{"compound": "amorphous InGaZnO₄ surface with 6.9 OH groups per square nanometer", "system": "reaction O-H* + Zr(NEtMe)4 → O-Zr(NEtMe)3* + HNEtMe (first ligand exchange), 1.16 nm² cell", "method": "r2SCAN+rVV10", "remark": "crowded by its periodic images; one patch of a glass that a learned potential made", "ZPE correction to E_ads (before reaction) [eV]": 0.00}
{"compound": "Cu(110) clean surface", "system": "reaction N2H4 → NH2* + NH2* (dissociative adsorption), 1.08 nm² cell", "method": "r2SCAN+rVV10", "ΔZPE_ads before reaction [eV]": 0.09, "difference in zero-point energy between the product and the separated reactants (product minus reactants) [eV]": -0.04}
{"compound": "fluorinated wz-ZnO(10-10), 11.9 F nm⁻²", "system": "ligand transfer F* + Zn(acac)2 → acac* + ZnF(acac), which hands acac to a top Zn atom (originally bonded to 4 F and 1 O), 1.34 nm² cell", "method": "r2SCAN+rVV10", "remark": "the surface is metastable, as it has a lower form", "zero-point energy correction to the pre-reaction adsorption energy [eV]": 0.01, "reaction ZPE change, ΔZPE_rxn (separated products minus separated reactants) [eV]": -0.01}
{"compound": "clean Ge(100)-p(2×2) with buckled dimers", "system": "reaction ZnEt2 → ZnEt* + Et* (dissociative adsorption), 1.28 nm² cell", "method": "r2SCAN+rVV10", "ΔZPE_ads before reaction [eV]": -0.03, "difference in zero-point energy between the product and the separated reactants (product minus reactants) [eV]": 0.04}
{"compound": "clean (110) surface of InP", "system": "etch step *InBr + Br2(g) → *InBr-Br + Br (on 1 P), where Br is shared with In (Br2 splitting its Br-Br bond; once the site has reacted with 1 Br2), 1.47 nm² cell", "method": "r2SCAN+rVV10", "zero-point energy correction to the pre-reaction adsorption energy [eV]": 0.02, "reaction ZPE change, ΔZPE_rxn (product minus separated reactants) [eV]": 0.01}
{"compound": "GaN(10-10) slab whose top Ga atoms each carry one NH₂ and whose top N atoms each carry one H", "system": "reaction N-GaMe2* + N → N-GaMe(CH2)* + NH (hydrogen abstraction by a radical; following N-H* + GaMe3 → N-GaMe2* + CH4; the grafted Ga is bonded to one N and one NH2 of the surface), 0.99 nm² cell", "method": "r2SCAN+rVV10", "remark": "no other adsorption site was searched", "ZPE correction to E_ads (before reaction) [eV]": 0.01}
{"compound": "OH-terminated Si(111) (one OH per top-layer Si)", "system": "etch step (*Si)3Si(OH) + HBr(g) → (*Si)3SiBr + H2O(g) (HBr replacing OH), 1.15 nm² cell", "method": "r2SCAN+rVV10", "remark": "a proton is already shared or passed in the adsorbed state", "ZPE correction to E_ads (before reaction) [eV]": 0.11}
{"compound": "2×2 Al adatom structure of clean AlN(000-1)", "system": "reaction SiH2Cl2(g) → SiH2Cl* + Cl* (dissociative adsorption; SiH2Cl goes to the N rest atom and Cl to the Al adatom) at an adatom and the nearest rest atom (bare Al and bare N), 1.00 nm² cell", "method": "r2SCAN+rVV10", "ΔZPE_ads before reaction [eV]": 0.02, "difference in zero-point energy between the product and the separated reactants (product minus reactants) [eV]": 0.03}
{"compound": "chlorinated rutile TiO₂(110) surface with 2.6 terminal and 2.6 bridging Cl atoms per nm²", "system": "etch step *TiCl2 + HF(g) → *TiCl2-F + H (on 1 O), where F is shared with Ti (HF splitting its H-F bond), at a site where one Ti atom starts bonded to O at 1.83, O at 1.84, O at 1.96, O at 2.01, Cl at 2.47, Cl at 2.50 Å, 1.15 nm² cell", "method": "r2SCAN+rVV10", "remark": "includes the strain of a crowded layer; sensitive to the slab's thickness", "zero-point energy correction to the pre-reaction adsorption energy [eV]": 0.06}
{"compound": "α-AlF₃(01-12) carrying one AlF₃ adspecies", "system": "ligand transfer F* + B(CH3)3 → CH3* + BF(CH3)2, which hands CH3 to the added Al atom (originally bonded to 5 F), 1.92 nm² cell", "method": "r2SCAN+rVV10", "zero-point energy correction to the pre-reaction adsorption energy [eV]": 0.08}
{"compound": "α-cristobalite SiO₂(101) at a hydroxyl coverage of 4.9 nm⁻² (one OH per silanol Si)", "system": "reaction O-Y(C5H5)2* + H2O → O-Y(C5H5)(OH)* + CpH (co-reactant's ligand exchange; following O-H* + YCp3 → O-Y(C5H5)2* + CpH; the grafted Y is bonded to one O and one OH of the surface), 1.63 nm² cell", "method": "r2SCAN+rVV10", "remark": "includes a rearrangement of the surface", "ZPE correction to E_ads (before reaction) [eV]": 0.08}
{"compound": "Si0.5Ge0.5(100)-(2×1), with one Cl on each dimer atom", "system": "etch step H(g) → H (on its neighbour Si), with the surface's Si-Si parted (the first reaction of H• near the Si-Si back bond of (*Ge)(*GeCl)(*Si)SiCl), 1.22 nm² cell", "method": "r2SCAN+rVV10", "remark": "one random arrangement of the alloy", "zero-point energy correction to the pre-reaction adsorption energy [eV]": 0.03, "reaction ZPE change, ΔZPE_rxn (product minus separated reactants) [eV]": 0.19}